rev-vdW-DF2 gives the reaction CH2CHC(O)CHC* → CHCHC(O)CHC* + H* on Ru(0001) (remark: not checked against measurements) an energy change of the surface reaction, each species adsorbed on its own of -0.23 eV. optB88-vdW//rev-vdW-DF2 gives the reaction BHN(CH3)2* → N(CH3)2* + BH* on Mo(321) (remark: not checked against measurements) an energy change of the surface reaction, each species adsorbed on its own of -0.30 eV. optB88-vdW//r2SCAN+rVV10 gives the reaction [C4H12NSi]* + Ru(chd)(CO)3 → [C4H12NSi]Ru(chd)(CO)2* + CO (Ru(chd)(CO)3 = tricarbonyl(1,3-cyclohexadiene)ruthenium) at a full inhibitor layer of bis(dimethylamino)dimethylsilane (bound by SiMe2(NMe2)2 + H* → SiC4H12N* + C2H7N; 0.7 per nm²) on methylated amorphous SiO2 as a model for SiOCH, with 2.8 Si–CH3 nm⁻² and 1.4 OH nm⁻² (slab cell with a surface area of 1.45 nm²) (remark: not checked against measurements; one patch of a glass that a learned potential made; the slab may have a lower form) an energy of the adsorbed products relative to the separated reactants of 0.46 eV and an energy of the separated products relative to the separated reactants of 0.64 eV. RPBE//rev-vdW-DF2 predicts that the reaction AlHCl2* → AlHCl* + Cl* on Al/Ni-terminated NiAl(110) (remark: this method puts whole depositions too far uphill) has an energy change of the surface reaction, each species adsorbed on its own of 0.52 eV. r2SCAN on r2SCAN+rVV10 geometries predicts that the reaction Al-O + NH3 → Al-NH2 + H-O of one molecule with one Al-O bond in amorphous Al2O3 (at one 1.82 Å bond picked as typical, with the attacked Al bonded to 5 O, and the leaving O to 3 Al at angles of 118° and 132° to the bond) (remark: the same calculation in r2SCAN+rVV10 missed its lab check on reaction energies; a learned potential made the glass; other bonds change too; the search is unsure in glasses with a metal; the attacked bond doesn't fully break) has a net reaction energy E_rxn (reference: molecule in vacuum and empty glass matrix, negative values favorable) of 2.02 eV. rev-vdW-DF2 gives the elementary step Al(C2H5)2F* + * → Al(C2H5)2* + F* on Al3Ta(110) with Al termination (remark: this method puts whole depositions too far uphill) an energy change of the surface reaction, each species adsorbed on its own of 0.65 eV. rev-vdW-DF2 predicts that the dissociation step *CNC(CH3)(O)NC → *CH3C(O)NC + *CN on the (111) facet of Ni (remark: not checked against measurements) has an energy change of the surface reaction, each species adsorbed on its own of -0.75 eV. r2SCAN+rVV10//rev-vdW-DF2 predicts that SiI2N(CH3)2* dissociation to N(CH3)2* and SiI2* on the silicon-terminated hexagonal MoSi2(10-11) surface (remark: not checked against measurements; the surface itself rearranges) has an energy change of the surface reaction, each species adsorbed on its own of -0.47 eV. r2SCAN+rVV10//rev-vdW-DF2 predicts that the elementary step TiHNF* → TiHF* + N* over the TiN(100) facet terminated by both nitrogen and titanium (remark: this method puts whole depositions too far uphill) has an energy change of the surface reaction, each species adsorbed on its own of 2.98 eV. rev-vdW-DF2//r2SCAN+rVV10 predicts that the etch step *WCl4 + *Cl → WCl5(g) (the W is an adatom, and takes Cl from the terrace) on W(110) with 0.9 Cl per nm² on its terrace (1.13 nm² cell) (remark: not checked against measurements; its electronic state is in doubt) has an energy change to the adsorbed product in its lowest-energy binding mode found of 0.84 eV. RPBE//rev-vdW-DF2 predicts that the elementary step CH2NC(CH3)NCH2* → CH2NC(CH3)NCH* + H* on the Ni-terminated (100) surface of δ-Ni2Si (axes b < a < c) (remark: not checked against measurements) has an energy change of the surface reaction, each species adsorbed on its own of 0.42 eV. rev-vdW-DF2//r2SCAN+rVV10 predicts that the etch step (*Si)SiHCl2 + H(g) → *Si• + SiH2Cl2(g) (H• breaking the last Si-Si back bond) on Si(111) with one H on each top Si atom (A = 1.15 nm² per surface cell) (remark: not checked against measurements) has a net reaction energy including product desorption, relative to the separated reactants of -0.98 eV, an energy of reaction from the isolated reactants to the adsorbed products, without desorption of -1.27 eV and a desorption energy of the volatile product of 0.29 eV. rev-vdW-DF2//r2SCAN+rVV10 predicts that the reaction Hf(NMe2)4 → C8H23HfN4* + H* (by C-H scission; Hf(NMe2)4 = tetrakis(dimethylamido)hafnium) at a full inhibitor layer of 1,3-dimethylimidazol-2-ylidene (bound by IMe → C5H7N2* + ½ H2; 3.4 per nm²) on pristine Cu(111) (slab cell with a surface area of 1.48 nm²) (remark: not checked against measurements; a product has no bond to the surface, and might desorb; the inhibitors move aside, over an unknown barrier) has an energy of the adsorbed products relative to the separated reactants of 0.62 eV. RPBE//r2SCAN+rVV10 predicts that the reaction Hf-N-H* + TaCl5 → Hf-N-TaCl4* + HCl (next cycle's ligand exchange; following N-H* + HfCl4 → N-HfCl3* + HCl and then N-HfCl3* + NH3 → N-HfCl2(NH2)* + HCl and then N-HfCl2(NH2)* + NH3 → N-HfCl(NH2)2* + HCl and then N-HfCl(NH2)2* + NH3 → N-Hf(NH2)3* + HCl; the grafted Hf is bonded to one N and two NH2 of the surface) on β-Si3N4(0001) with 6.0 NH2 and 6.0 NH per nm² (1.50 nm² cell) (remark: not checked against measurements) has an overall reaction energy, from separated reactants to separated products of -0.17 eV, an E_rxn at the most stable site found (separated products vs. separated reactants) of -0.34 eV, an energy of reaction from isolated reactants to adsorbed products, before any product desorbs of -1.29 eV and a desorption energy of the gas-phase product of 1.12 eV. optB88-vdW//rev-vdW-DF2 gives the decomposition of adsorbed IrCl to Ir and Cl adatoms on Ir(111) precovered with 5.8 × 10¹⁴ I atoms/cm² (lateral cell area: 1.03 nm²) (remark: this method puts whole depositions too far uphill) an energy change of the surface reaction, each species adsorbed on its own of -0.33 eV. rev-vdW-DF2//r2SCAN+rVV10 gives the reaction O-H* + Hf(MeCp)2Me(OMe) → O-Hf(MeCp)2(OMe)* + CH4 (Hf(MeCp)2Me(OMe) = methoxo(methyl)bis(methylcyclopentadienyl)hafnium) at a full inhibitor layer of trimethoxy(propyl)silane (bound by Si(nPr)(OMe)3 + H* → SiC5H13O2* + CH4O; 2.5 per nm²), less one molecule per cell, on a-HfO2 with a surface OH coverage of 6.7 per nm² (slab cell with a surface area of 1.19 nm²) (remark: not checked against measurements; one patch of a glass that a learned potential made) an energy of the adsorbed products relative to the separated reactants of -1.07 eV and an energy of the separated products relative to the separated reactants of -1.22 eV. rev-vdW-DF2 gives the reaction Rh(MeCp)(chd)* → Rh(cyclo[C(CH2)CHCHCHCH])(chd)* + H* on Rh(111) (chd: 1,3-cyclohexadiene) (remark: this method puts whole depositions too far uphill) an energy change of the surface reaction, each species adsorbed on its own of -2.24 eV. HSE06-D3(BJ)//r2SCAN+rVV10 predicts that the reaction N-H* + Ru(EtCp)(dmpd) → N-Ru(EtCp)* + Hdmpd (Ru(EtCp)(dmpd) = (2,4-dimethylpentadienyl)(ethylcyclopentadienyl)ruthenium) on AlN(0001) with 3/4 ML NH2 and 1/4 ML NH3 on the top-layer Al atoms (slab cell with a surface area of 1.00 nm²) (remark: not checked against measurements; the polar slab has an unscreened field) has an energy of the separated products relative to the separated reactants of 0.22 eV. ωB97M-V//r2SCAN+rVV10 predicts that the reaction SiCl4 → SiCl3* + Cl* on a-Si2N2O with mixed termination (1.7 NH2 + 3.4 OH + 3.4 NH per nm²) (slab cell with a surface area of 1.18 nm²) (remark: not checked against measurements; its edge-sharing tetrahedra may be unusually reactive; one patch of a glass that a learned potential made; the slab has a lower form) has an energy of the adsorbed products relative to the separated reactants of -1.39 eV. rev-vdW-DF2 gives AlH(CH3)2Cl(a) → AlH(CH3)2(a) + Cl(a) on CoAl(110)-Al/Co (remark: this method puts whole depositions too far uphill) an energy change of the surface reaction, each species adsorbed on its own of -0.55 eV. rev-vdW-DF2 gives the elementary step CH3NH2* → CH3* + NH2* on CoSi(100) with mixed Co/Si termination (remark: not checked against measurements) an energy change of the surface reaction, each species adsorbed on its own of -0.37 eV. r2SCAN+rVV10//rev-vdW-DF2 predicts that SiN(CH3)2_ads + H_ads -> HN(CH3)2_ads + Si_ads on Mo3Si(110) (Si-terminated) (remark: not checked against measurements) has an energy change of the surface reaction, each species adsorbed on its own of -0.34 eV. ωB97M-V//r2SCAN+rVV10 predicts that the reaction O-[C5H13O2Si]* + Hf(NMe2)4 → O-Hf(NMe2)3* + [C5H13O2Si]NMe2* (Hf(NMe2)4 = tetrakis(dimethylamido)hafnium) at a full inhibitor layer of trimethoxy(propyl)silane (bound by Si(nPr)(OMe)3 + H* → SiC5H13O2* + CH4O; 2.3 per nm²), less one molecule per cell, on hydroxylated m-ZrO2(-111), bridging OH coverage 4.5 nm⁻² (slab cell with a surface area of 1.33 nm²) (remark: not checked against measurements) has an energy of the adsorbed products relative to the separated reactants of -0.50 eV. r2SCAN+rVV10//rev-vdW-DF2 gives the surface reaction SiH3Cl* → SiH2Cl* + H* on the Si-terminated PtSi(011) surface (axes b < a < c) (remark: not checked against measurements) an energy change of the surface reaction, each species adsorbed on its own of -1.59 eV. PBE0-D3(BJ) on r2SCAN+rVV10 geometries predicts that the reaction Si-CH3 + H2 → Si-H + CH4 of one molecule with one Si-CH3 bond in methylated silica glass (SiCOH) with equal numbers of methyl groups and Si atoms (simulation cell Si22C22O33H66) (for one 1.86 Å Si–C bond selected for low transition-state energy, attacked Si coordinated by 2 O and 2 C, leaving C by 3 H and 1 Si, at 110°, 111° and 112° to the breaking bond) (remark: the same calculation in r2SCAN+rVV10 missed its lab check on reaction energies; the glass is a bond-switching model) has an energy change on reaction (starting from the free gas and the empty glass, by-product lost to the gas phase, negative if energetically favoured) of -0.07 eV. r2SCAN+rVV10 gives the reaction O-H* + MoCl5 → O-MoCl4* + HCl at a full inhibitor layer of 3-hexyne (bound by hexyne + H* → C6H11*; 2.7 per nm²) on a-TiO2 with a surface OH coverage of 4.1 per nm² (slab cell with a surface area of 1.46 nm²) (remark: not checked against measurements; one patch of a glass that a learned potential made) an energy of the separated products relative to the separated reactants of -0.91 eV. RPBE//rev-vdW-DF2 predicts that the elementary step CHOH* + * → COH* + H* on RuAl(100) with Al termination (remark: not checked against measurements) has an energy change of the surface reaction, each species adsorbed on its own of 0.51 eV. RPBE//rev-vdW-DF2 gives the Langmuir–Hinshelwood step NH2* + O* → NH* + OH* on the Al-terminated (110) face of γ-TiAl (remark: not checked against measurements) an energy change of the surface reaction, each species adsorbed on its own of 0.71 eV. PBE0-D3(BJ) on r2SCAN+rVV10 geometries gives the reaction Si-CH3 + HCl → Si-Cl + CH4 of one molecule with one Si-CH3 bond in porous low-k organosilicate glass (SiCOH) with two methyl groups per three Si atoms (simulated as Si27C18O45H54) (one representative site, d(Si–C) = 1.84 Å, attacked Si bound to 3 O + 1 C, leaving C to 3 H + 1 Si, ∠Si–C–X = 111°, 111°, 112°) (remark: the same calculation in r2SCAN+rVV10 missed its lab check on reaction energies; the glass is a bond-switching model) an energy change on reaction (starting from the free gas and the empty glass, by-product lost to the gas phase, negative if energetically favoured) of -1.05 eV. rev-vdW-DF2 on r2SCAN+rVV10 geometries gives the reaction Si-O + NH3 → Si-NH2 + H-O of one molecule with one Si-O bond in amorphous SiO2 (OH/Si = 1/6, modeled as Si36O75H6) (attack at the Si of one SiO4 unit, 1.62 Å bond picked for low final-state energy, leaving O shared by 2 Si with a bridging angle of 152°) (remark: the same calculation in r2SCAN+rVV10 missed its lab check on reaction energies; the glass is a bond-switching model) a net reaction energy E_rxn (reference: molecule in vacuum and empty glass matrix, negative values favorable) of -0.35 eV. rev-vdW-DF2 predicts that the reaction cyclo[C(CH2CH3)(Si)CHCHCHCH]* → (EtCp)* + Si* on Ni/Si-terminated NiSi(111) (remark: not checked against measurements) has an energy change of the surface reaction, each species adsorbed on its own of -0.78 eV. RPBE//rev-vdW-DF2 predicts that the elementary step CH3NH* + * → CH2NH* + H* on NiSi2(111) with Si termination (remark: not checked against measurements) has an energy change of the surface reaction, each species adsorbed on its own of 0.75 eV.